| Formula | Symmetry | System | Method | Result | experimental value |
|---|---|---|---|---|---|
| Ba₂SrCu₃As₃ | No. 155 | - | r2SCAN | near-Fermi-level density of states (DOS, window half-width ≈ 0.4 eV) 0.219 states/eV per atom; Voigt–Reuss–Hill shear modulus 38.39 GPa; Hill-averaged Young's modulus 94.68 GPa; formation energy referenced to the P6̄m2 phases of SrCuAs and BaCuAs 10.17 meV per atom; Poisson's ratio (Voigt–Reuss–Hill average) 0.233; aggregate compressional wave velocity V_P 4.316 km/s | - |
| C49 zirconium disilicide | - | (100) slab, 9.2 Å thick film | HSE06 | work function 4.49 eV | ZrSi2 (Cmcm): work function 3.95 eV |